* amorphous InGaZnO4 of low density (4.75 g/cm³), Zn atom (bonded to 3 O; 3.33 Å from the defect) at an O vacancy (charge 0; the missing O was bonded to 3 In; nearest metals In at 1.9 Å, In at 2.0 Å, In at 3.0 Å, Zn at 3.3 Å and In at 3.6 Å): LAK on r2SCAN geometries (remark: such values missed their lab check; a learned potential made the glass) zinc-67 quadrupolar coupling C_Q 55.0 MHz